Calculated properties

Task: estimate the rev-vdW-DF2 result for the reaction Hf(CH3O)(MeCp)2(CH3)(NH2)* → Hf(CH3O)(MeCp)2(CH3)(NH)* + H* on Hf/N-terminated HfN(100) (remark: DFT didn't follow the whole path).
Answer: N-H separation at the saddle point for the dissociating bond 1.45 Å, modulus of the imaginary harmonic frequency of the transition structure on a rigid slab 1257 cm⁻¹, Q$_{ads}$^TS (Bader, net) -1.14 e and ZPE(TS) − ZPE(reactant state) -0.24 eV

Q: What does rev-vdW-DF2 give for (CH$_{3}$)$_{3}$CNH$_{2}$(ads) → (CH$_{3}$)$_{3}$CNH(ads) + H(ads) on Mo(110) at a N(CH$_{3}$)$_{2}$ precoverage of 3.6 nm⁻² (1.12 nm² of surface per periodic cell) (remark: the layer rearranges into a higher form than its reference, and a lower one may exist)?
A: The N-H separation at the saddle point for the dissociating bond is 1.36 Å, the modulus of the imaginary harmonic frequency of the transition structure on a rigid slab is 1316 cm⁻¹, the Q$_{ads}$^TS (Bader, net) is -0.38 e and the ZPE(TS) − ZPE(reactant state) is -0.21 eV.

Task: estimate the rev-vdW-DF2 result for the cleavage of N$_{2}$H$_{4}$* into NH$_{2}$NH* and H* on the (111) face of rhodium predosed with 2.5 Me-amd per square nanometre (1.57 nm² cell, Me-amd: N,N'-dimethylacetamidinate).
Answer: N-H separation at the saddle point for the dissociating bond 1.50 Å, modulus of the imaginary harmonic frequency of the transition structure on a rigid slab 982 cm⁻¹, Q$_{ads}$^TS (Bader, net) -0.02 e and ZPE(TS) − ZPE(reactant state) -0.23 eV

Q: What does rev-vdW-DF2 give for the reaction NH* + O* → OH* + N* on Al-terminated NiAl(100)?
A: The N-H separation at the saddle point for the dissociating bond is 1.75 Å, the length of the forming H-O bond in the transition state is 1.01 Å, the modulus of the imaginary harmonic frequency of the transition structure on a rigid slab is 116 cm⁻¹, the Q$_{ads}$^TS (Bader, net) is -2.95 e and the ZPE(TS) − ZPE(reactant state) is -0.02 eV.